DFT results

1. Sr2CoRuFe2Si4 in C222: r²SCAN+rVV10 E_form -0.4 eV atom⁻¹
2. Y2ZnAl in Imm2: vdW-DF3-opt1 E_form -0.4 eV atom⁻¹
3. CuSbSe in Pnma: GGA-PBEsol E_form -0.1 eV atom⁻¹
4. Ge2Si2C in R3m: HSE E_form 0.4 eV atom⁻¹
5. In2PN in P3m1: DFT-LDA (remark: doubtful: it includes the strain energy of another functional's geometry) E_form 0.0 eV atom⁻¹
6. Sc2AlTl in Fm-3m: GGA-PBEsol E_form -0.4 eV atom⁻¹
7. ordered Sn0.2Ge0.8Se0.8Te0.2 in R3m: HSE (remark: doubtful: it includes the strain energy of another functional's geometry) E_form -0.2 eV atom⁻¹
8. La2Ni3Ge in P-6m2: HSE E_form -0.5 eV atom⁻¹
9. Ca3PbTe2Br4 in Pm: rVV10 E_form -1.8 eV atom⁻¹
10. ordered LiGa0.5Al0.5O2 in I-4: mBEEF E_form -2.7 eV atom⁻¹
11. BaCu3O4 in Cmmm: HSE (remark: doubtful: it includes the strain energy of another functional's geometry) E_form -1.3 eV atom⁻¹
12. SrCa5O6 in C2/m: HSE E_form -3.0 eV atom⁻¹
13. HfV2S3Se3 in P3m1: rev-vdW-DF2 (remark: doubtful: it includes the strain energy of another functional's geometry) E_form -1.0 eV atom⁻¹
14. LaPdGe2Si in I4mm: r²SCAN E_form -0.7 eV atom⁻¹
15. La3YAs4 in Cmmm: MACE-MPA-0 (machine-learned potential) E_form -1.6 eV atom⁻¹
16. VPt2S5Se in P3m1: HSE06+D3(BJ) E_form -0.7 eV atom⁻¹